MACE-MPA-0 (machine-learned potential) gives IrNiCu₂Ag₃ (Cm) a polycrystalline transverse sound velocity of 1.640 km/s and a θ_D^el of 225.0 K.

r²SCAN+D4 predicts that Ba₂AuCu (R3m) has a volume of 38 Å³ per atom.

HSE06 hybrid DFT gives In substituting for Ag (site 3 of 3) in CaAg6Al6 (C2/m) (1 in 12) (remark: doubtful) a substitution energy E_sub of 0.7 eV.

r2SCAN meta-GGA predicts that HfNb5C3N3 (P3m1) has an average DOS within approximately ±0.4 eV of the Fermi level of 0.309 states/eV per atom.

GGA-PBEsol predicts that ordered NbRhAs₀.₂₅P₀.₇₅ (Pm) has an E_f of -0.9 eV/atom.

HSE12 gives Hf₂AlN MAX phase (P6₃/mmc) an average DOS within approximately ±0.4 eV of the Fermi level of 0.265 states/eV per atom.

r2SCAN meta-GGA gives Nb₅S₂ (I4/mmm) an average DOS within approximately ±0.4 eV of the Fermi level of 0.654 states/eV per atom.

optPBE-vdW gives the (110) surface of Ag7Cu3 (P4mm) (8.0 Å film) a computed energy gap of 0.0 eV.